Computed values

compound	symmetry	case	theory	remark	result
zinc-blende SiGe	-	selenium at the silicon position (Se_Si), an ordered alloy, in its lowest form at each charge	DD-r²SCAN	not checked against measurements	relaxation volume at charge +2, Fermi level at the top of the valence band 9.6 Å3; defect relaxation volume in charge state +2 at EF = E_CBM 4.3 Å3; ∂E^f/∂ε_biax, (001) plane, tensile ε > 0, q = +2, EF = VBM -68 meV/%; strain sensitivity of the charged-state formation energy at the VBM, q = +2, uniaxial tensile stress along [110], signed per unit tensile strain -33 meV/%
4H-SiC	P63mc	F on C's site next to a vacancy of C, in its lowest form at each charge	DD-r²SCAN	not checked against measurements	defect relaxation volume for q = 0 4.2 Å3; dE_f/dε for biaxial strain in the (001) plane, tension positive, q = 0 -76 meV/%; minimum ∂E_form/∂ε over orientations, uniaxial tension along [100] with lateral relaxation, charge state 0 -132 meV/%; strain sensitivity of the defect formation energy under [100] uniaxial tensile stress, signed maximum over orientations (q = 0) 40 meV/%
cubic diamond (C)	-	native carbon interstitial (Cᵢ), in its lowest form at each charge	DD-r²SCAN	the spin is unsure	defect relaxation volume for q = 0 10.6 Å3; lowest (most negative or least positive) strain derivative of the formation energy among defect orientations, (001) biaxial tension, q = 0 -737 meV/%; upper bound over defect orientations of the formation energy change per unit tensile biaxial strain in the (001) plane, defect charge 0 -193 meV/%; minimum ∂E_form/∂ε over orientations, uniaxial tension along [110] with lateral relaxation, charge state 0 -365 meV/%; strain sensitivity of the defect formation energy under [110] uniaxial tensile stress, signed maximum over orientations (q = 0) -96 meV/%
HfZrO4	Pc	La on Hf's site next to interstitial H, an ordered alloy, in its lowest form at each charge	DD-r²SCAN	not checked against measurements	relaxation volume at charge -2, Fermi level at the top of the valence band 16.6 Å3; defect relaxation volume in charge state -2 at EF = E_CBM 12.2 Å3; ∂E^f/∂ε_biax, (001) plane, tensile ε > 0, q = -2, EF = VBM -225 meV/%; strain sensitivity of the charged-state formation energy at the VBM, q = -2, uniaxial tensile stress along [100], signed per unit tensile strain -35 meV/%
ferroelectric orthorhombic HfO₂	-	fluorine-nitrogen pair (F_O–N_O), in its lowest form at each charge	DD-r²SCAN	not checked against measurements	defect relaxation volume for q = 0 2.3 Å3; dE_f/dε for biaxial strain in the (001) plane, tension positive, q = 0 -26 meV/%; dE_f/dε (uniaxial stress ∥ [100], tensile ε > 0, q = 0) 1 meV/%
diamond cubic Si	No. 227	sulfur on a lattice site (S_Si), in its lowest form at each charge	DD-r²SCAN	-	relaxation volume at charge +2, Fermi level at the top of the valence band 0.1 Å3; defect relaxation volume in charge state +2 at EF = E_CBM -5.3 Å3; ∂E^f/∂ε_biax, (001) plane, tensile ε > 0, q = +2, EF = VBM -1 meV/%; strain sensitivity of the charged-state formation energy at the VBM, q = +2, uniaxial tensile stress along [110], signed per unit tensile strain 0 meV/%
β-Si₃N₄	No. 176	interstitial carbon (Cᵢ), in its lowest form at each charge	DD-r²SCAN	not checked against measurements	relaxation volume at charge -1, Fermi level at the top of the valence band 4.6 Å3; defect relaxation volume in charge state -1 at EF = E_CBM 2.4 Å3
wurtzite GaN	No. 186	fluorine-fluorine pair (Fᵢ–Fᵢ), in its lowest form at each charge	DFT-r2SCAN	not checked against measurements	relaxation volume at charge -2, Fermi level at the top of the valence band 17.3 Å3; defect relaxation volume in charge state -2 at EF = E_CBM 5.9 Å3; ∂E^f/∂ε_biax, (001) plane, tensile ε > 0, q = -2, EF = VBM -162 meV/%; strain derivative of the defect formation energy for uniaxial stress along [100] (tensile strain positive), charge state -2, EF at the VBM, minimum over defect orientations -61 meV/%; maximum strain derivative of the defect formation energy over orientations, uniaxial tension along [100], charge state -2, Fermi level at the VBM -42 meV/%
cubic CoSi	No. 198	aluminum at the silicon position (Al_Si)	DFT-r2SCAN	-	relaxation volume in a 216-site supercell 2.4 Å3; separation between the defect atom and its nearest Co neighbour 2.35 Å; Bader charge of the Al defect atom 2.22 e
fcc Ir	No. 225	chromium-vacancy pair (Cr_Ir–V_Ir), in the lowest form on its migration path	DFT-r2SCAN	a rival form or path lies close; the same calculation in PBEsol missed its lab check	relaxation volume -6.9 Å3
alpha-MoSi2	I4/mmm	Al on Mo's site	RPBE	not checked against measurements	relaxation volume 3.9 Å3; slope of the defect formation energy versus biaxial strain in the (001) plane (tensile positive) -120 meV/%; strain coefficient of the formation energy for uniaxial stress along [100], tension positive -45 meV/%
α-quartz SiO₂	No. 154	osmium at the silicon position (Os_Si), in its lowest form at each charge	DD-r²SCAN	the spin is unsure; not checked against measurements	defect relaxation volume for q = 0 8.8 Å3; dE_f/dε for biaxial strain in the (001) plane, tension positive, q = 0 -8 meV/%; minimum ∂E_form/∂ε over orientations, uniaxial tension along [100] with lateral relaxation, charge state 0 -26 meV/%; strain sensitivity of the defect formation energy under [100] uniaxial tensile stress, signed maximum over orientations (q = 0) 23 meV/%
wurtzite AlN	-	antimony at the nitrogen position (Sb_N), in its lowest form at each charge	DD-r²SCAN	not checked against measurements	relaxation volume at charge +2, Fermi level at the top of the valence band 21.1 Å3; defect relaxation volume in charge state +2 at EF = E_CBM 35.2 Å3; ∂E^f/∂ε_biax, (001) plane, tensile ε > 0, q = +2, EF = VBM -298 meV/%; strain derivative of the defect formation energy for uniaxial stress along [100] (tensile strain positive), charge state +2, EF at the VBM, minimum over defect orientations -131 meV/%; maximum strain derivative of the defect formation energy over orientations, uniaxial tension along [100], charge state +2, Fermi level at the VBM -57 meV/%
monoclinic InGaZnO₄	No. 10	manganese at the gallium position (Mn_Ga), with its cations ordered, in its lowest form at each charge	DFT-HSE06	not checked against measurements	relaxation volume at charge +1, Fermi level at the top of the valence band 0.5 Å3; defect relaxation volume in charge state +1 at EF = E_CBM 4.1 Å3
3C-Ag	-	cobalt on a lattice site (Co_Ag)	DFT-r2SCAN	the same calculation in PBEsol missed its lab check	relaxation volume -4.4 Å3; slope of the defect formation energy versus biaxial strain in the (111) plane (tensile positive) 31 meV/%; strain coefficient of the formation energy for uniaxial stress along [100], tension positive 4 meV/%
cubic CoSi₂	No. 225	interstitial iron (Feᵢ)	DFT-r2SCAN	-	relaxation volume in a 192-site supercell 2.7 Å3; separation between the defect atom and its nearest Si neighbour 2.39 Å; Bader charge of the Fe defect atom -0.09 e
zincite (ZnO)	-	phosphorus at the oxygen position (P_O), in its lowest form at each charge	DFT-r2SCAN	not checked against measurements	defect relaxation volume for q = 0 13.0 Å3; dE_f/dε for biaxial strain in the (001) plane, tension positive, q = 0 -105 meV/%; minimum ∂E_form/∂ε over orientations, uniaxial tension along [100] with lateral relaxation, charge state 0 -47 meV/%; strain sensitivity of the defect formation energy under [100] uniaxial tensile stress, signed maximum over orientations (q = 0) -18 meV/%
alpha-Al2O3	R-3c	F on O's site next to N on O's site, in its lowest form at each charge	DFT-r2SCAN	not checked against measurements	relaxation volume at charge +1, Fermi level at the top of the valence band 4.0 Å3; defect relaxation volume in charge state +1 at EF = E_CBM 11.9 Å3
tetragonal Ru₂Al₃	No. 139	copper at the aluminum position (Cu_Al), the 2a Al site	DFT-r2SCAN	-	relaxation volume in a 245-site supercell -1.1 Å3; separation between the defect atom and its nearest Ru neighbour 2.64 Å; Bader charge of the Cu defect atom 0.04 e
anatase TiO₂	No. 141	interstitial lithium (Liᵢ), in the lowest form on its migration path	DFT-r2SCAN	not checked against measurements	relaxation volume at charge +1, Fermi level at the top of the valence band 3.0 Å3; defect relaxation volume in charge state +1 at EF = E_CBM 2.5 Å3
β-Ga₂O₃	No. 12	titanium at the gallium position (Ti_Ga), in its lowest form at each charge	DFT-r2SCAN	not checked against measurements	relaxation volume at charge +1, Fermi level at the top of the valence band 1.2 Å3; defect relaxation volume in charge state +1 at EF = E_CBM 8.4 Å3; ∂E^f/∂ε_biax, (001) plane, tensile ε > 0, q = +1, EF = VBM -9 meV/%; strain sensitivity of the charged-state formation energy at the VBM, q = +1, uniaxial tensile stress along [100], signed per unit tensile strain 5 meV/%
tetragonal CuAl₂	No. 140	molybdenum at the aluminum position (Mo_Al)	DFT-r2SCAN	-	relaxation volume in a 192-site supercell -2.2 Å3; separation between the defect atom and its nearest Al neighbour 2.55 Å; off-centre displacement of the Mo defect atom from its site 0.36 Å; Bader charge of the Mo defect atom -0.61 e
L12 Al3Sc	Pm-3m	Ni on Al's site	RPBE	not checked against measurements	relaxation volume -5.7 Å3; minimum dE_f/dε over defect orientations for biaxial tensile strain in the (001) plane 29 meV/%; maximum dE_f/dε over defect orientations for biaxial tensile strain in the (001) plane 55 meV/%; lowest slope of formation energy vs. tensile strain among defect orientations, uniaxial stress along [100] 12 meV/%; strain derivative of the defect formation energy for uniaxial stress along [100] (tensile strain positive), maximum over defect orientations 33 meV/%
orthorhombic TiSi₂	No. 63	one O atom captured by the Ti monovacancy, O next to 3 Si	DFT-r2SCAN	rough, from a coarse k-mesh	relaxation volume 1.7 Å3